Crystal  Space group  Case  Theory  Result  lab value
Hf7WO16  Fm-3m  -  r²SCAN  mass per unit volume 10.93 g/cm³; ΔE vs. competing phases 117 meV atom⁻¹; cohesive energy (E_coh) 7.55 eV per atom  -
Ca₂OsSi₂  C2/m, No. 12  (201̄)-oriented surface  r²SCAN  γ_surf 0.6 J/m2  -
CaMg₂Bi₂  P3̄m1, No. 164  -  HSE06  calculated minimum direct band gap 1.13 eV  -
Rb₄LuBi(IO₃)₁₀  C2, No. 5  -  r2SCANh  calculated Eg 4.4 eV  -
Sn₃TeSe₂  P3̄m1, No. 164  -  vdW-DF3-opt2  enthalpy of formation -0.4 eV per atom  -
MnP-type NiGe  -  (011)-oriented surface  r²SCAN  Ead of O using r²SCAN 0.62 eV; Ead of N using r²SCAN 1.18 eV; difference in adsorption energies (N minus O) at the r²SCAN level 0.558 eV  -
RuIrO4  Cmmm  -  r²SCAN  magnetization M 0.0 μB per atom  -
LaCuOSe  P4/nmm, No. 129  -  HSE06  calculated Eg 2.7 eV  band gap = 2.8 eV (direct)
ordered ZnSn₀.₅Si₀.₅P₂  I4̄, No. 82  (121)-oriented surface  r²SCAN  γ_surf 0.9 J/m2  -
HgGa₄Sb₄Te  R3m, No. 160  -  r²SCAN  high-frequency dielectric constant ε∞ (r2SCAN) 15.82  -
RbLiHPO3  C2  -  HSE06  calculated Eg 7.7 eV  -
B20 RuGe  P213  -  r2SCAN+rVV10  volume per atom 14 Å³ per atom  -
Ti₂Ta₂C₃  C2/m, No. 12  -  r²SCAN  volume per atom 12 Å³ per atom  -
Li₃ScO₃  P3̄1m, No. 162  -  r²SCAN  bulk modulus B 107 GPa  -
CoSc8Al7F48  R-3  -  r²SCAN  shear modulus 37 GPa; E 70 GPa  -
Li₂SrMg₁₀  Fmmm, No. 69  (113)-oriented surface  r²SCAN  γ_surf 0.7 J/m2  -